Simulation summary

transition-state theory on rev-vdW-DF2//r2SCAN+rVV10 predicts that (2,4-dimethylpentadienyl)(ethylcyclopentadienyl)ruthenium adsorbed on a full inhibitor layer of butylphosphonic acid (bound by BuPO3H2 + OH* → PC4H10O3* + H2O; 3.4 per nm²), less one molecule per cell, on amorphous SiO$_{2}$ film surface with an areal OH density of 4.1/nm² (1.45 nm² cell) (remark: not checked against measurements; one patch of a glass that a learned potential made; the slab has a lower form; with estimated vibrations) has an Arrhenius activation energy E$_{a}$,des for desorption of the intact molecule, T = 250 °C of 0.77 eV, a log10 of the rate coefficient for molecular desorption in s⁻¹ at 150 °C of 9.7, a log10 of the rate coefficient for molecular desorption in s⁻¹ at 250 °C of 11.5 and a log10 of the rate coefficient for molecular desorption in s⁻¹ at 350 °C of 12.7.

transition-state theory on optB88-vdW//r2SCAN+rVV10 predicts that MoO2Cl2 adsorbed on a full inhibitor layer of acetylacetone (enol) (bound by Hacac + NH2* → C5H7O2* + NH3; 3.4 per nm²), less one molecule per cell, on amorphous Si$_{3}$N$_{4}$ with 4.3×10¹⁴ cm⁻² NH$_{2}$ and 4.3×10¹⁴ cm⁻² NH (1.16 nm² cell) (remark: not checked against measurements; one patch of a glass that a learned potential made; the slab has a lower form; with estimated vibrations) has an Arrhenius activation energy E$_{a}$,des for desorption of the intact molecule, T = 400 °C of 1.05 eV, a log10 of the rate coefficient for molecular desorption in s⁻¹ at 250 °C of 8.3, a log10 of the rate coefficient for molecular desorption in s⁻¹ at 400 °C of 10.6 and a log10 of the rate coefficient for molecular desorption in s⁻¹ at 550 °C of 12.0.